DFT results

compound, symmetry, theory, remark, top zone-centre optical mode [cm-1]
tetragonal InScCu2O2Te2, "P4mm, tetragonal", DFT-PBEsol, without LO-TO splitting, 498
tetragonal La2PdZnAs2O2, "P-4m2, tetragonal", DFT-r2SCAN, without LO-TO splitting, 419